clean cubic TaN(100) in a distorted geometry, surface Ta atom (bonded to 5 N, and to Br of the adsorbate; 0.5 Å below the adsorbate-free surface's top heavy atom; one of 2 alike) beside reacted Br2 (split into 2 × Br (on Ta)), coverage 0.65 per nm² by PBEsol ΔSCF on r2SCAN+rVV10 geometries (remark: its lab check passed, but had no case like this; the thin slab distorts; the surface is metastable, as it has a lower form; the slab is probably too thin, so it may be 0.4 eV off; other products may be lower) → core-level Ta 4f7/2 binding-energy shift (relative to the substrate's own line) -0.09 eV